Simulation summary

α-gallia / HSE06@PBE / calculated minimum direct band gap 4.636 eV; vs measured: smallest direct gap 5.3 eV (α (corundum))
Zn7CdS2Se2Te4 (Pm) / PBEsol / electron band mass 0.09 mₑ
In2MgN4Ti (P-6m2) / PET-OMAD-S (machine-learned potential) / E_form -0.5 eV/atom
TaNiAl2 (I-4m2), (100) surface, 7.5 Å film / PBE / density of states within about 0.2 eV of the Fermi energy 0.766 states/eV per atom
Br2CrGaS2 (Pmm2) / rev-vdW-DF2 / maximum atom-resolved spin moment 2.840 μB
Ba3Si6N4O9 (P3) / PBEsol / lattice parameter along the a axis 7.266 Å / unit-cell edge length c 6.779 Å
BN (F-43m), (110) surface, 3.8 Å film / MS2 / electron affinity χ 5.5 eV; vs measured: BN (cubic, F-43m): electron affinity -0.3 eV
Al5As3InP3 (Cm) / PET-OMat-S (machine-learned potential) / K0 71 GPa
OsP4Ru (P21/c) / PBE / electron band mass 0.78 mₑ
calcia, (0 0 1) slab, 19.4 Å thick layer / LDA / electron affinity χ 1.1 eV; vs measured: CaO (Fm-3m): electron affinity 0.8 eV (approximate)
Ge2SSe (Pmn21), Ge_Se[0] center, 32-atom supercell, elemental reference states / LDA (remark: doubtful: it includes the strain energy of another functional's geometry) / ΔEf 2.0 eV
MgO4Sn3 (Amm2) / LAK / harmonic average of the effective mass of holes over crystal directions 0.802 mₑ
B2InN3 (R-3c), free-standing 2D crystal, 3-layer-thick film / rev-vdW-DF2 / E_vac − E_VBM 5.6 eV
Mo5W (P2/m), (1 0 0) slab, 5.4 Å thick layer / r2SCAN / work function φ 4.0 eV
HfN3Zr2 (I4/mmm) / PET-MAD-S 1.6 (machine-learned potential) / lowest optical phonon frequency at Γ (imaginary shown as negative) 116.7 cm^-1
Al2Cu (Immm), (001) surface, 12.4 Å film / PW91 / density of states within about 0.2 eV of the Fermi energy 0.313 states/eV per atom